DFT results

PBEsol ΔSCF on HSE06 geometries predicts that a Si atom (bonded to 1 F at 1.58 Å, 2 O at 1.64 to 1.66 Å and 1 N at 1.76 Å; bonded to the added F; 2.5 Å into the amorphous Si4O5N2 from the interface) at an O vacancy with added 2 F (charge 0; 1.5 Å into the amorphous Si4O5N2 from the interface) in a stack of Si4O5N2 on Si(001) (remark: atoms' shifts narrowly missed their lab check; one small model of the interface; the frozen core made Si's shifts 12% too large in test molecules) has an E_B(Si 2p, with defect) − E_B(Si 2p, same atom without defect) of 0.36 eV, a Si 2p core-level shift in the initial-state approximation, with respect to the same atom in the absence of the defect of 0.11 eV and a core-hole screening contribution to the Si 2p shift with respect to the same atom in the absence of the defect of 0.25 eV.

r2SCAN ΔSCF on HSE06 geometries predicts that a Si atom (bonded to 4 Si at 2.39 to 2.56 Å; 1.9 Å from the defect's centre; 3.5 Å into the Si from the interface) at a Si vacancy with added H (charge +1; 3.1 Å into the Si from the interface) in a stack of SiO2 film on the Si(001) substrate in model 3 (remark: atoms' shifts narrowly missed their lab check; one small model of the interface; atoms move off their sites; the frozen core made Si's shifts 12% too large in test molecules) has an E_B(Si 2p, with defect) − E_B(Si 2p, same atom without defect) of 0.52 eV.